According to HSE06 hybrid DFT, a Cl–Ta defect pair (Cl_O–Ta_Zr) in baddeleyite (zirconium oxide) (charge +1, spin 1/2, on the O site with 3 Zr at a mean 2.09 Å, about C1 symmetry, nucleus: O with 2 Zr at 2.08 to 2.11 Å and 1 Ta at 2.10 Å, 2.1 Å from the atom with the most spin) has a ¹⁷O HFC principal value Aii (lowest in magnitude) of 6.41 MHz, an intermediate-magnitude principal value of the ¹⁷O hyperfine tensor of -7.56 MHz, a principal component of A(¹⁷O) with the largest absolute value of 7.90 MHz and a core-polarization contribution to the ¹⁷O isotropic hyperfine coupling constant of 2.17 MHz.
According to harmonic transition-state theory on r2SCAN+rVV10//rev-vdW-DF2, the elementary step CH3C(CH2)CH3* → CH3C(CH2)CH2* + H* on the Al/Cu-terminated θ-CuAl2(101) surface (remark: the same calculation in rev-vdW-DF2 missed its lab check on barriers) has a 200 °C forward rate constant, log10(k/s⁻¹) of 7.8, a 300 °C forward rate constant, log10(k/s⁻¹) of 8.5, a 400 °C forward rate constant, log10(k/s⁻¹) of 9.1 and a log₁₀ of the surface reaction probability per collision from the gas phase at 300 °C of -2.5.
According to r2SCAN meta-GGA, Ru substituted for Si at the coincidence interface of tetragonal WSi2(110) and the Si-terminated 3C-SiC(111) surface (area per solute 0.71 nm², supercell with 4:9 surface cells, rotation angle 0.2°, in-plane strains in SiC of -1.7% and -2.5%) (remark: not checked against measurements; an idealized interface, with no sites tried inside the SiC) has a segregation energy at the most stable site, relative to a substitutional site in bulk WSi2 (negative = favorable segregation) of -3.28 eV.
At the DFT (PBEsol) level, the band of the antisymmetric C-H stretch of CH3 bonded to N (3 modes per cell) at the reacting site after the step O-H* + Hf(NMe2)4 → O-Hf(NMe2)3* + HNMe2 on MgO(111) hydroxylated to 13.1 bridging OH per nm² (cell area 0.9 nm²) (remark: not checked against measurements; the product may have lower forms) shows an infrared intensity per cell for polarization perpendicular to the surface of 5.3 km/mol.
At the RPBE-D3//r2SCAN+rVV10 level, octafluorocyclobutane adsorbed on GaN(0001), with NH2 on three in four of the top Ga atoms and NH3 on the rest (adsorbed without dissociation, 0.95/nm²) (remark: not checked against measurements; the slab has an unscreened polarization field) shows a binding energy to the surface (negative if bound) of -0.22 eV.
According to r2SCAN+rVV10//rev-vdW-DF2, *AlH(CH3)Cl → *AlH(CH3) + *Cl on the Al/Ru-terminated RuAl(110) facet (remark: the same calculation in rev-vdW-DF2 missed its lab check; the slab's lower magnetic state isn't used) has a transition-state energy relative to the adsorbed reactant of 0.08 eV and an apparent activation barrier, referenced to the gas-phase reactant of -3.20 eV.
According to HSE06 hybrid DFT, an Al–Ga defect pair (Al_Ge–Ga_Ge) in argutite (germanium oxide) (charge -1, spin 1/2, about Cs symmetry, nucleus: O with 3 Ge at 1.89 to 1.90 Å, 2.64 Å from the atom with the most spin, mean of 2 alike) has a ¹⁷O HFC principal value Aii (lowest in magnitude) of 0.92 MHz, an intermediate-magnitude principal value of the ¹⁷O hyperfine tensor of 1.22 MHz, a principal component of A(¹⁷O) with the largest absolute value of -13.4 MHz and a core-polarization contribution to the ¹⁷O isotropic hyperfine coupling constant of 3.65 MHz.
At the DFT (PBEsol) level, the band of the bend of NH bonded to two Si (mixed with the antisymmetric Si-N stretch of NH bonded to two Si; the 2nd highest in wavenumber of 3 such; one mode per cell) at the reacting site after the step N-HfCl3* + NH3 → N-HfCl2(NH2)* + HCl (earlier: HfCl4 binds at N-H and loses Cl as HCl) on β-Si3N4(0001) with NH2 and NH coverages of 6.0 and 6.0 nm⁻² (cell area 1.5 nm²) (remark: such values missed their lab check in r2SCAN+rVV10; the product may have lower forms) shows a band position (harmonic approximation) of 1106 cm-1.
According to HSE06 hybrid DFT, Ni at an interstitial site (Ni_i) in 4H-silicon carbide [P6_3mc] (4H, defect charge +1, N_unpaired = 1) (remark: rough, as its electronic state depends on the k-points) has a dNN(Ni–Si) of 2.22 angstrom, a Ni–Si stretching force constant for the nearest Si atom of 8.0 eV/Å², a Ni–Si distance to the 2nd nearest Si atom of 2.23 angstrom, a radial Ni–Si force constant kr (2nd closest neighbouring Si atom) of 7.3 eV/Å², a Ni–Si distance (3rd nearest Si atom) of 2.24 angstrom and a Ni–Si stretching force constant for the 3rd nearest Si atom of 6.1 eV/Å².
At the PBEsol with a finer k-mesh on r2SCAN+rVV10 geometries level, a ferroelectric o-phase (Pca21) Hf0.5Zr0.5O2 (001) layer between two grounded Mo (110) contacts (8 cation planes thick, ordered alloy, bcc Mo strained to fit the film, abrupt single-domain model, polarization counted from cubic fluorite, with Mo in place of all the outermost cations and 1 O added for each outermost cation at its top interface, polarized away from the top interface) (remark: the same calculation in HSE06 missed its lab check; sensitive to spin; the film became distorted at an interface) shows a φBn at the interface where P points from the electrode into the film of 2.35 eV, a Schottky barrier for electrons ΦBn (P toward the contact) of 1.19 eV, a depth of the valence-band maximum below the electrode Fermi level (P away from the interface) of 1.71 eV and a hole Schottky barrier height with polarization pointing toward the interface of 2.86 eV.
According to HSE06 on r2SCAN geometries, an In atom (bonded to 6 O; 3.72 Å from the defect) at an O vacancy with one H 2.6 Å away (charge -1; as H on metal; the missing O was bonded to 4 In; the metals nearest to the vacant site are In at 1.8 Å, In at 2.1 Å, In at 2.3 Å, In at 3.0 Å and In at 3.9 Å) in amorphous In2O3 (a-In2O3) (remark: such values missed their lab check, which had only other elements; a learned potential made the glass; it may ionize in a larger cell; metals trap two of the electrons, and in HSE06 such forms are almost never as stable as charge +1) has a ¹¹⁵In NMR quadrupolar coupling parameter C_Q of 213 MHz.
According to HSE06 (partly with r2SCAN force constants) + T-matrix and Boltzmann transport, Be on Ga's site in beta-Ga2O3 [C2/m] (tetrahedral Ga site, charge +1, no free-carrier scattering, 1e20 defects/cm³) (remark: the same calculation in r2SCAN missed its lab check on dopants that give free carriers; the defect's scattering is probably a little low) has a mode-averaged phonon-defect scattering rate at 1.5 THz with only the interatomic force constants (IFCs) perturbed of 7.3 ns⁻¹, a mode-averaged phonon-defect scattering rate at 2 THz with only the interatomic force constants (IFCs) perturbed of 39 ns⁻¹, a mode-averaged phonon-defect scattering rate at 3 THz with only the interatomic force constants (IFCs) perturbed of 95 ns⁻¹, a mode-averaged phonon-defect scattering rate at 4 THz with only the interatomic force constants (IFCs) perturbed of 95 ns⁻¹ and a mode-averaged phonon-defect scattering rate at 6 THz with only the interatomic force constants (IFCs) perturbed of 100 ns⁻¹.
According to harmonic transition-state theory on optB88-vdW//rev-vdW-DF2, the reaction Mo(CH2CHCH2)Cp(CO)2* → MoCp(CO)2* + CH2CHCH2* on Mo(321) precovered with 1.8 CH2CHCH2 per nm² (1.67 nm² cell) (remark: the same calculation in rev-vdW-DF2 missed its lab check on clean surfaces' barriers; the layer rearranges into a higher form than its reference, and a lower one may exist; an adsorbate's ring lies on the surface, and has nearly left its metal; the barrier may be far too high, as the path may not begin at the reactant's lowest pose; the search may have missed a lower arrangement of the layer; the saddle is mainly another motion than the bond's breaking; may be too fast, as any rise to the separated fragments isn't counted) has a 200 °C forward rate constant, log10(k/s⁻¹) of 1.5, a 300 °C forward rate constant, log10(k/s⁻¹) of 3.6 and a 400 °C forward rate constant, log10(k/s⁻¹) of 5.0.
At the HSE06 on r2SCAN geometries level, an O atom (bonded to 3 Ga; to 4 Ga without the defect; 3.64 Å from the defect) at an O vacancy (charge +2; the missing O was bonded to 2 Ga and 1 Zn; nearest metals Ga at 1.6 Å, Ga at 2.4 Å, Zn at 2.7 Å, Ga at 3.0 Å and Ga at 3.5 Å) in amorphous In-Ga-Zn oxide (In:Ga:Zn = 1:4:1) (remark: such values missed their lab check; a learned potential made the glass; includes a lasting rearrangement of the glass) shows a ¹⁷O quadrupole coupling constant (C_Q) of 6.25 MHz.
At the r2SCAN on HSE06 geometries level, a Ga–Zn defect pair (Ga_Al–Zn_Al) in alpha-aluminium oxide (charge 0, spin 1/2, about C1 symmetry, nucleus: O with 3 Al at 1.88 to 2.02 Å, with the most spin) (remark: HSE06, which gave the structure, may spread the hole too far; in a test radical the isotropic part was over 25% off the all-electron value) shows an isotropic hyperfine parameter a for ¹⁷O of -63.5 MHz and an anisotropic ¹⁷O hyperfine coupling constant b (A∥ = a + 2b) of -75.0 MHz.
At the ωB97M-V/SMD//B3LYP-D4 level, the aqueous SiH2(OH)-H + OH⁻ reaction (Si-H bond broken) (extra explicit waters: 3, etchant: 1 M, mechanism: associative) (remark: this method missed its lab check) shows a ΔGRC relative to isolated reactants (T = 25 °C) of -12.0 kJ mol⁻¹, a Gibbs energy of activation for TS1 measured from the separated reactants (Si-O formation and H transfer, 25 °C) of 42.8 kJ mol⁻¹, a G_rel of the 1st intermediate (adduct, T = 25 °C, referenced to separated reactants) of 13.3 kJ mol⁻¹, a Gibbs free energy of TS2 (Si–H bond cleavage) relative to the separated reactants at 25 °C of 44.2 kJ mol⁻¹, a G(INT2) − G(separated reactants) at 25 °C (bond broken, new group on the center) of 14.8 kJ mol⁻¹ and a Gibbs free energy change at 25 °C from the isolated reactants to the third transition state (transfer of hydrogen) of 15.9 kJ mol⁻¹.